Calculated properties

| Formula | Space group | Case | Functional | Remark | Result | measured |
|---|---|---|---|---|---|---|
| MoCd6 | No. 225 | - | MACE-MPA-0 (machine-learned potential) | - | Voigt–Reuss–Hill shear modulus 34.39 GPa; Hill-averaged Young's modulus 89.74 GPa; C11 108.6 GPa; C12 60.62 GPa; C44 43.80 GPa | - |
| manganous iodide | No. 164 | under 2 GPa | LDA | not the ground state | largest on-site spin moment 4.354 μB | MnI2 (CdI2 type, P-3m1) at ambient pressure: ordered moment = 4.6 μB (for Mn, helimagnetic phase) |